First-principles data

transition state of the gas-phase protolysis Pt(MeCp)(CH3)3 + HI → Pt(MeCp)(CH3)2I + CH4, singlet path, step 2 of 2
functional: ωB97X-D3(BJ)
absolute frequency of the imaginary mode: 72 cm⁻¹
length of the additional Pt-H bond between the two reactants: 1.98 Å
Mayer bond order (MBO) of the additional Pt–H bond linking the reactants: 0.18
total Hirshfeld charge of the reactant 1 fragment: 0.61 e

transition state for gas-phase addition of HI to WOCl4 to form W(OH)Cl4I, singlet path
functional: ωB97X-D3(BJ)
absolute frequency of the imaginary mode: 1360 cm⁻¹
total Hirshfeld charge of the reactant 1 fragment: -0.09 e

transition state of the gas-phase oxidative addition Rh(Me-amd)(CO)2 + HCl → RhH(Me-amd)Cl(CO)2, singlet path; Me-amd: N,N'-dimethylacetamidinate
functional: ωB97X-D3(BJ)
absolute frequency of the imaginary mode: 677 cm⁻¹
total Hirshfeld charge of the reactant 1 fragment: 0.27 e

the transition state of the gas-phase addition WOCl4 + BH3 → WH(BH2O)Cl4, singlet path, step 1 of 2
functional: ωB97X-D3(BJ)
absolute frequency of the imaginary mode: 145 cm⁻¹
total Hirshfeld charge of the reactant 1 fragment: 0.21 e

TS(WF6 + SiH2Cl2 → W(SiHCl2)F5 + HF, gas-phase silylation), singlet path
functional: ωB97X-D3(BJ)
absolute frequency of the imaginary mode: 1212 cm⁻¹
length of the additional W-H bond between the two reactants: 1.91 Å
Mayer bond order (MBO) of the additional W–H bond linking the reactants: 0.27
length of the additional F-Si bond between the two reactants: 1.84 Å
Mayer bond order (MBO) of the additional F–Si bond linking the reactants: 0.56
total Hirshfeld charge of the reactant 1 fragment: -0.08 e

transition state of the gas-phase oxidative addition IrCp(CO) + HCl → IrHCpCl(CO), triplet path
functional: ωB97X-D3(BJ)
absolute frequency of the imaginary mode: 263 cm⁻¹
total Hirshfeld charge of the reactant 1 fragment: 0.27 e
net spin population on the first reactant fragment: 1.38

TS(Pt(CH3)2(CO)2 + HCl → PtH(CH3)2Cl(CO)2, gas-phase oxidative addition), singlet path
functional: ωB97X-D3(BJ)
absolute frequency of the imaginary mode: 835 cm⁻¹
total Hirshfeld charge of the reactant 1 fragment: 0.23 e

SiCl(CH3)3 + Si(CH3)(OSiH3)3 → Si(CH3)4 + SiCl(OSiH3)3 transition state (gas phase), singlet path, step 2 of 2; second reactant: a molecular model of a methyl; surface modeled: a low-k organosilicate
functional: ωB97X-D3(BJ)
remark: another of the model's groups binds in the highest saddle, which may lie too low
absolute frequency of the imaginary mode: 176 cm⁻¹
length of the additional Cl-H bond between the two reactants: 2.03 Å
Mayer bond order (MBO) of the additional Cl–H bond linking the reactants: 0.12
total Hirshfeld charge of the reactant 1 fragment: -0.03 e

the transition state of the gas-phase ligand exchange WOCl4 + Al(N(CH3)2)3 → WO(N(CH3)2)Cl3 + Al(N(CH3)2)2Cl, singlet path, step 2 of 2
functional: ωB97X-D3(BJ)
absolute frequency of the imaginary mode: 61 cm⁻¹
total Hirshfeld charge of the reactant 1 fragment: -0.23 e

transition state for protolytic elimination of HCl from WCl6 + HN(CH3)2 to form W(N(CH3)2)Cl5 in the gas phase, singlet path
functional: ωB97X-D3(BJ)
absolute frequency of the imaginary mode: 208 cm⁻¹
total Hirshfeld charge of the reactant 1 fragment: -0.17 e

transition state of the gas-phase abstraction Ir(EtCp)(chd) + H → Ir(cyclo[C(CH2CH2)CHCHCHCH])(chd) + H2, doublet path; chd: 1,3-cyclohexadiene
functional: ωB97X-D3(BJ)
absolute frequency of the imaginary mode: 1346 cm⁻¹
total Hirshfeld charge of the reactant 1 fragment: 0.04 e
net spin population on the first reactant fragment: 0.62

HfCl4 + Si(OCH3)(OSiH3)3 → Hf(CH3O)Cl3 + SiCl(OSiH3)3 transition state (gas phase), singlet path; second reactant: a molecular model of a methoxy group; surface modeled: silica
functional: ωB97X-D3(BJ)
remark: another of the model's groups binds in the highest saddle, which may lie too low
absolute frequency of the imaginary mode: 92 cm⁻¹
length of the additional Hf-O bond between the two reactants: 2.27 Å
Mayer bond order (MBO) of the additional Hf–O bond linking the reactants: 0.35
total Hirshfeld charge of the reactant 1 fragment: -0.10 e

transition state for CH3C(O)OH + cyclo[CH2SiH2CH2SiH2] → CH3SiH2CH2SiH2OC(CH3)O in the gas phase, singlet path; second reactant: a molecular model of a carbosilane ring of two Si; surface modeled: a low-k organosilicate
functional: ωB97X-D3(BJ)
absolute frequency of the imaginary mode: 1201 cm⁻¹
total Hirshfeld charge of the reactant 1 fragment: -0.02 e

the transition state of the gas-phase oxidative addition Ru(tmm)(CO)2 + Si2H6 → Ru(SiH3)2(tmm)(CO)2, singlet path; tmm: trimethylenemethane
functional: ωB97X-D3(BJ)
absolute frequency of the imaginary mode: 364 cm⁻¹
total Hirshfeld charge of the reactant 1 fragment: 0.04 e

TS(SiF4 + Si2H6 → SiH3SiF3 + SiH3F, gas-phase silylation), singlet path
functional: ωB97X-D3(BJ)
absolute frequency of the imaginary mode: 262 cm⁻¹
internuclear distance R(Si–Si) of the extra bond between the two reacting species: 2.69 Å
Mayer bond order of the additional Si–Si bond between the two reactants: 0.28
total Hirshfeld charge of the reactant 1 fragment: -0.21 e

transition structure for formation of NbHCl4 and Al(CH3)2Cl via gas-phase ligand exchange of NbCl5 with AlH(CH3)2, singlet path, step 2 of 2
functional: ωB97X-D3(BJ)
absolute frequency of the imaginary mode: 104 cm⁻¹
length of the additional Nb-Al bond between the two reactants: 3.18 Å
Mayer bond order (MBO) of the additional Nb–Al bond linking the reactants: 0.15
length of the additional Cl-Al bond between the two reactants: 2.81 Å
Mayer bond order (MBO) of the additional Cl–Al bond linking the reactants: 0.19
total Hirshfeld charge of the reactant 1 fragment: 0.01 e

transition state of the gas-phase oxygen transfer Co(CO)3 + N2O → CoO(CO)3 + N2, quartet path
functional: ωB97X-D3(BJ)
absolute frequency of the imaginary mode: 212 cm⁻¹
Co–N bond length for the shorter additional bond between the two reactants: 2.13 Å
Co-N Mayer bond index for the shorter of the additional bonds between the reactant fragments: 0.37
Co–N bond length for the longer additional bond between the two reactants: 2.27 Å
bond order (Mayer) of the longer extra cobalt–nitrogen bond joining the two reactants: 0.33
total Hirshfeld charge of the reactant 1 fragment: 0.48 e

gas-phase TS for protolytic formation of SiHI3 from SiH2I2 and HI with release of H2, singlet path
functional: ωB97X-D3(BJ)
absolute frequency of the imaginary mode: 752 cm⁻¹
length of the additional Si-H bond between the two reactants: 1.79 Å
Mayer bond order (MBO) of the additional Si–H bond linking the reactants: 0.24
total Hirshfeld charge of the reactant 1 fragment: 0.16 e

the transition state of the gas-phase oxidative addition WCp2 + CH3OH → WH(CH3O)Cp2, triplet path
functional: ωB97X-D3(BJ)
absolute frequency of the imaginary mode: 910 cm⁻¹
total Hirshfeld charge of the reactant 1 fragment: 0.33 e
net spin population on the first reactant fragment: 1.59

the transition state of the gas-phase protolysis Ga(C2H5)3 + HCl → Ga(C2H5)2Cl + C2H6, singlet path
functional: ωB97X-D3(BJ)
absolute frequency of the imaginary mode: 819 cm⁻¹
total Hirshfeld charge of the reactant 1 fragment: 0.06 e

transition state of the gas-phase oxidative addition RhCp + NH3 → RhH(NH2)Cp, singlet path
functional: ωB97X-D3(BJ)
absolute frequency of the imaginary mode: 1164 cm⁻¹
total Hirshfeld charge of the reactant 1 fragment: 0.08 e

TS(IrCl3 + NH3 → IrH(NH2)Cl3, gas-phase oxidative addition), triplet path
functional: ωB97X-D3(BJ)
absolute frequency of the imaginary mode: 1275 cm⁻¹
length of the additional Cl-N bond between the two reactants: 4.19 Å
Mayer bond order (MBO) of the additional Cl–N bond linking the reactants: 0.12
total Hirshfeld charge of the reactant 1 fragment: -0.25 e
net spin population on the first reactant fragment: 1.60

transition state of the gas-phase silylation Ni(tmeda)Cl2 + Si2H6 → Ni(tmeda)(SiH3)Cl + SiH3Cl, triplet path; tmeda: tetramethylethylenediamine
functional: ωB97X-D3(BJ)
absolute frequency of the imaginary mode: 226 cm⁻¹
length of the additional Ni-Si bond between the two reactants: 2.42 Å
Mayer bond order (MBO) of the additional Ni–Si bond linking the reactants: 0.38
length of the additional Ni-H bond between the two reactants: 1.88 Å
Mayer bond order (MBO) of the additional Ni–H bond linking the reactants: 0.20
total Hirshfeld charge of the reactant 1 fragment: 0.09 e

the transition state of the gas-phase oxidative addition Ru(C6H6) + H2O → RuH(C6H6)(OH), triplet path
functional: ωB97X-D3(BJ)
absolute frequency of the imaginary mode: 1201 cm⁻¹
total Hirshfeld charge of the reactant 1 fragment: 0.17 e
net spin population on the first reactant fragment: 1.73

transition state of the gas-phase protolysis Rh(cod)Cp + HCOOH → Rh(HCOO)(cod) + CpH, singlet path; cod: 1,5-cyclooctadiene
functional: ωB97X-D3(BJ)
absolute frequency of the imaginary mode: 1471 cm⁻¹
total Hirshfeld charge of the reactant 1 fragment: 0.11 e

transition structure for formation of Si(CH3)4 and Al(CH3)2Cl via gas-phase ligand exchange of SiCl(CH3)3 with Al(CH3)3, singlet path
functional: ωB97X-D3(BJ)
absolute frequency of the imaginary mode: 255 cm⁻¹
total Hirshfeld charge of the reactant 1 fragment: 0.12 e

transition state of the gas-phase reaction Hf(CH3O)(MeCp)2(CH3) + Si(OH)(NH2)3 → Hf(OSi(NH2)3)(CH3O)(MeCp)2 + CH4, singlet path; second reactant: a molecular model of a silanol on nitride; surface modeled: silicon nitride
functional: ωB97X-D3(BJ)
absolute frequency of the imaginary mode: 554 cm⁻¹
length of the additional Hf-H bond between the two reactants: 2.19 Å
Mayer bond order (MBO) of the additional Hf–H bond linking the reactants: 0.14
total Hirshfeld charge of the reactant 1 fragment: 0.02 e

gas-phase TS for protolytic formation of Si(CH3)3(NHNH2) from SiH(CH3)3 and N2H4 with release of H2, singlet path
functional: ωB97X-D3(BJ)
absolute frequency of the imaginary mode: 1062 cm⁻¹
length of the additional Si-H bond between the two reactants: 2.04 Å
Mayer bond order (MBO) of the additional Si–H bond linking the reactants: 0.17
total Hirshfeld charge of the reactant 1 fragment: -0.18 e

TS for the abstraction InCl3 + CH3 → InCl2 + CH3Cl in the gas phase, doublet path
functional: ωB97X-D3(BJ)
absolute frequency of the imaginary mode: 516 cm⁻¹
length of the additional In-C bond between the two reactants: 4.60 Å
Mayer bond order (MBO) of the additional In–C bond linking the reactants: 0.14
total Hirshfeld charge of the reactant 1 fragment: -0.10 e
net spin population on the first reactant fragment: 0.49

transition state of the gas-phase reaction MoH2Cp2 + Si(NH2)4 → MoH2(NHSi(NH2)3)Cp + CpH, singlet path; second reactant: a molecular model of an amino group; surface modeled: silicon nitride
functional: ωB97X-D3(BJ)
remark: another of the model's groups binds in the highest saddle, which may lie too low
absolute frequency of the imaginary mode: 1217 cm⁻¹
length of the additional Mo-N bond between the two reactants: 2.30 Å
Mayer bond order (MBO) of the additional Mo–N bond linking the reactants: 0.41
total Hirshfeld charge of the reactant 1 fragment: -0.09 e

transition state of the gas-phase insertion Pt(CH3)3Cp + SiH2 → Pt(SiH2CH3)(CH3)2Cp, singlet path
functional: ωB97X-D3(BJ)
absolute frequency of the imaginary mode: 208 cm⁻¹
total Hirshfeld charge of the reactant 1 fragment: 0.17 e

gas-phase TS for protolytic formation of Ti(NH2NH)Br3 from TiBr4 and N2H4 with release of HBr, singlet path, step 2 of 2
functional: ωB97X-D3(BJ)
absolute frequency of the imaginary mode: 584 cm⁻¹
total Hirshfeld charge of the reactant 1 fragment: -0.34 e